formula  case  theory  remark  work function of the bare surface [eV]
bare Ir(111) surface  ordered monolayer of the carboxylic acid C11H5F17O2 (R-COOH → RCOO* + ½ H2, R = 1H,1H,2H,2H-perfluorodecyl), 2.24 molecules per nm², 1 per cell  BEEF-vdW on rev-vdW-DF2 geometries  not checked against measurements  5.72
bare Al(111) surface  ordered monolayer of the phosphonic acid C8H19O3P (R-PO(OH)2 → RPO3* + H2, R = octyl), 3.63 molecules per nm², 1 per cell  rev-vdW-DF2  not checked against measurements  4.27